Calculated properties

1. Sn3Tl7 [C2/m, monoclinic]: DFT-PBEsol average nearest-neighbor distance at the 12-coordinate Tl site 3.415 Å